First-principles data

formula & space group & system & method & remark & result \\
\hline
HfZrO4 & Pc, #7 & interstitial N (N_i), polar orthorhombic phase, Hf and Zr in alternate (001) planes, charge +2, spin 1/2, about C1 symmetry, nucleus: Zr with 6 O at 2.06 to 2.25 Å and 1 N at 2.16 Å, 2.16 Å from the atom with the most spin & HSE06 & - & quadrupole coupling eQVzz/h of ⁹¹Zr -40.1 MHz; field-gradient asymmetry η 0.79; net spin on the atom (in its Voronoi cell) -0.004 electrons; net s spin on the atom (in its PAW sphere) -0.001 electrons; net d spin on the atom (in its PAW sphere) -0.004 electrons \\
monoclinic ZrO2 & - & pair made of an O monovacancy and an O monovacancy (V_O–V_O), charge +1, spin 1/2, on the O site with 4 Zr at a mean 2.21 Å and the O site with 3 Zr at a mean 2.09 Å, about C1 symmetry, nucleus: Zr with 6 O at 2.03 to 2.26 Å, with the most spin & DD-PBE0 on HSE06 geometries & not checked against measurements & quadrupole coupling eQVzz/h of ⁹¹Zr -54.8 MHz \\